amorphous Si3N4 with 4.3 NH2 and 4.3 NH per nm², tetrakis(dimethylamido)hafnium adsorbed on a full inhibitor layer of 1,2,4-triazole (bound by triazole + NH2* → C2H2N3* + NH3; 3.4 per nm²), less one molecule per cell,, 1.16 nm² cell
functional: r2SCAN+rVV10
remark: not checked against measurements; one patch of a glass that a learned potential made; the slab has a lower form
energy of molecular adsorption, with negative values meaning bound: -1.36 eV

clean (110) surface of tungsten, tris(tert-butoxy)(hydroxy)silane adsorbed, slab cell with a surface area of 1.13 nm²
functional: optB88-vdW//r2SCAN+rVV10
remark: not checked against measurements; crowded by its periodic images; the adsorbed molecule has a nearly broken bond
energy of molecular adsorption, with negative values meaning bound: -1.61 eV

amorphous SiO2 with 4.1 OH per nm², carrying the product of O-H* + MoOCl4 → O-MoOCl3* + HCl, H2 adsorbed, slab cell with a surface area of 1.45 nm²
functional: rev-vdW-DF2//r2SCAN+rVV10
remark: not checked against measurements; one patch of a glass that a learned potential made; the slab has a lower form
energy of molecular adsorption, with negative values meaning bound: -0.02 eV

clean (0001) surface of ruthenium, MoCl5 adsorbed on a full inhibitor layer of (dimethylamino)trimethylsilane (bound by SiMe3(NMe2) → SiC5H14N* + ½ H2; 1.9 per nm²), less one molecule per cell,, slab cell with a surface area of 1.57 nm²
functional: r2SCAN+rVV10
remark: not checked against measurements
energy of molecular adsorption, with negative values meaning bound: -6.14 eV